Calculations on hexagonal Zr2Ir2SnAl (P-6m2) with PET-OMAD-S (machine-learned potential) yield an elastic constant C44 of 26.00 GPa, a Hill-averaged Poisson ratio of 0.393, a longitudinal sound velocity vl (polycrystalline) of 4.328 km/s, an isotropic aggregate VS of 1.820 km/s and a θD from elastic constants of 236.4 K.
With GGA-PBEsol, we obtain for trigonal MgCd5S3Te3 (P3m1) an elastic constant C44 of 11.52 GPa, a Hill-averaged Poisson ratio of 0.368, a longitudinal sound velocity vl (polycrystalline) of 3.597 km/s, an isotropic aggregate VS of 1.641 km/s and a θD from elastic constants of 179.1 K.
With GGA-PBEsol, we obtain for tetragonal PoCl2 (P4/mmm) (initial symmetry P4/mmm) an elastic constant C44 of -6.33 GPa.
Calculations on Ga6As5Sb (P3m1) (on the lattice of Al6As5Sb) with MACE-MPA-0+D3(BJ) (machine-learned potential) yield an elastic constant C44 of 29.51 GPa, a Hill-averaged Poisson ratio of 0.296, a longitudinal sound velocity vl (polycrystalline) of 4.619 km/s, an isotropic aggregate VS of 2.485 km/s and a θD from elastic constants of 288.0 K.
Calculations on tetragonal Pd8Tl (I4/mmm) with MACE-MPA-0 (machine-learned potential) yield an elastic constant C44 of 62.55 GPa, a Hill-averaged Poisson ratio of 0.365, a longitudinal sound velocity vl (polycrystalline) of 3.973 km/s, an isotropic aggregate VS of 1.833 km/s and a θD from elastic constants of 242.8 K.
With HSE, we obtain for cubic NbCu2 (Fd-3m) an elastic constant C44 of 49.84 GPa, a largest on-site spin moment of 1.167 μB, a Hill-averaged Poisson ratio of 0.335, a longitudinal sound velocity vl (polycrystalline) of 5.228 km/s, an isotropic aggregate VS of 2.603 km/s and a θD from elastic constants of 361.3 K.
With DFT-LDA, we obtain for cubic PuZn2 (Fd-3m) an elastic constant C44 of 22.62 GPa, a largest on-site spin moment of 4.864 μB, a Hill-averaged Poisson ratio of 0.337, a longitudinal sound velocity vl (polycrystalline) of 3.337 km/s, an isotropic aggregate VS of 1.654 km/s and a θD from elastic constants of 215.0 K.
With PET-OMat-S (machine-learned potential), we obtain for rhombohedral Ga6AlN3P4 (R3m) an elastic constant C44 of 50.59 GPa, a Hill-averaged Poisson ratio of 0.251, an empirically predicted hardness HV of 8.374 GPa, a longitudinal sound velocity vl (polycrystalline) of 6.207 km/s, an isotropic aggregate VS of 3.578 km/s and a θD from elastic constants of 462.4 K.
Calculations on rhombohedral MgNb2C (R3m) with SevenNet-0 (machine-learned potential) yield an elastic constant C44 of 25.84 GPa, a Hill-averaged Poisson ratio of 0.349, a longitudinal sound velocity vl (polycrystalline) of 5.280 km/s, an isotropic aggregate VS of 2.541 km/s and a θD from elastic constants of 337.5 K.
With PET-OMat-S (machine-learned potential), we obtain for tetragonal RuMo2SiN2 (P4mm) an elastic constant C44 of 36.82 GPa, a Hill-averaged Poisson ratio of 0.345, a longitudinal sound velocity vl (polycrystalline) of 6.702 km/s, an isotropic aggregate VS of 3.257 km/s and a θD from elastic constants of 482.7 K.
With PET-OMat-S (machine-learned potential), we obtain for tetragonal Cr2MoCu12 (I4/m) an elastic constant C44 of 84.46 GPa, a Hill-averaged Poisson ratio of 0.342, a longitudinal sound velocity vl (polycrystalline) of 4.790 km/s, an isotropic aggregate VS of 2.347 km/s and a θD from elastic constants of 338.1 K.
With PET-OMAD-S (machine-learned potential), we obtain for rhombohedral B7PAs2Sb4 (R3m) an elastic constant C44 of 73.21 GPa, a Hill-averaged Poisson ratio of 0.212, an empirically predicted hardness HV of 12.42 GPa, a longitudinal sound velocity vl (polycrystalline) of 6.325 km/s, an isotropic aggregate VS of 3.824 km/s and a θD from elastic constants of 502.9 K.
With SevenNet-l3i5 (machine-learned potential), we obtain for Sr2RhFeSi2 (P-4m2) an elastic constant C44 of 0.33 GPa and a Hill-averaged Poisson ratio of 0.214.
With MACE-MPA-0 (machine-learned potential), we obtain for tetragonal SiGe9 (I-4m2) an elastic constant C44 of 54.54 GPa, a Hill-averaged Poisson ratio of 0.258, an empirically predicted hardness HV of 6.536 GPa, a longitudinal sound velocity vl (polycrystalline) of 5.196 km/s, an isotropic aggregate VS of 2.966 km/s and a θD from elastic constants of 345.0 K.
With PET-MAD-S 1.6 (machine-learned potential), we obtain for 2H delafossite InAgO2 an elastic constant C44 of 6.83 GPa and a Hill-averaged Poisson ratio of 0.393.
Calculations on Pb2CdSnSe4 (R-3m) with GGA-PBEsol yield an elastic constant C44 of 32.63 GPa, a Hill-averaged Poisson ratio of 0.314, a longitudinal sound velocity vl (polycrystalline) of 3.470 km/s, an isotropic aggregate VS of 1.807 km/s and a θD from elastic constants of 202.4 K.
Calculations on trigonal SnSi5 (P3m1) with GFN1-xTB (tight binding) yield an elastic constant C44 of 25.71 GPa, a Hill-averaged Poisson ratio of 0.305, an empirically predicted hardness HV of 4.923 GPa, a longitudinal sound velocity vl (polycrystalline) of 6.173 km/s, an isotropic aggregate VS of 3.271 km/s and a θD from elastic constants of 379.8 K.
Calculations on Pt4Co4Al (I4/mmm) with GGA-PBEsol yield an elastic constant C44 of 152.6 GPa, a Hill-averaged Poisson ratio of 0.301, a longitudinal sound velocity vl (polycrystalline) of 4.913 km/s, an isotropic aggregate VS of 2.619 km/s and a θD from elastic constants of 371.0 K.
With MACE-MPA-0 (machine-learned potential), we obtain for Mg2Mn3S2Te3 (R3m) an elastic constant C44 of 9.29 GPa, a Hill-averaged Poisson ratio of 0.345, a longitudinal sound velocity vl (polycrystalline) of 3.887 km/s, an isotropic aggregate VS of 1.892 km/s and a θD from elastic constants of 206.1 K.
Calculations on trigonal PbBi2O6 (P-31m) (in the unit cell of CaBi2O6) with MACE-MPA-0 (machine-learned potential) yield an elastic constant C44 of 40.62 GPa, a Hill-averaged Poisson ratio of 0.362, a longitudinal sound velocity vl (polycrystalline) of 4.329 km/s, an isotropic aggregate VS of 2.010 km/s and a θD from elastic constants of 270.9 K.
With SevenNet-0 (machine-learned potential), we obtain for hexagonal BaMgAu (P-62m) (remark: doubtful: it relaxed to a cell whose proportions differ from the given one's by over 8%) an elastic constant C44 of 16.77 GPa, a Hill-averaged Poisson ratio of 0.366, a longitudinal sound velocity vl (polycrystalline) of 2.423 km/s, an isotropic aggregate VS of 1.115 km/s and a θD from elastic constants of 120.2 K.
With PET-OMat-S (machine-learned potential), we obtain for tetragonal copper aluminum selenide (P42/m) an elastic constant C44 of 1.20 GPa, a Hill-averaged Poisson ratio of 0.287, a longitudinal sound velocity vl (polycrystalline) of 2.259 km/s, an isotropic aggregate VS of 1.235 km/s and a θD from elastic constants of 135.8 K.
Calculations on tetragonal Ag5Au3 (P4/mmm) with PET-MAD-S 1.6 (machine-learned potential) yield an elastic constant C44 of 35.93 GPa, a Hill-averaged Poisson ratio of 0.372, a longitudinal sound velocity vl (polycrystalline) of 3.147 km/s, an isotropic aggregate VS of 1.419 km/s and a θD from elastic constants of 183.3 K.
Calculations on tetragonal ZrPd5Zn (P4/mmm) with SG4 yield an elastic constant C44 of 81.46 GPa, a Hill-averaged Poisson ratio of 0.329, a longitudinal sound velocity vl (polycrystalline) of 4.864 km/s, an isotropic aggregate VS of 2.454 km/s and a θD from elastic constants of 326.3 K.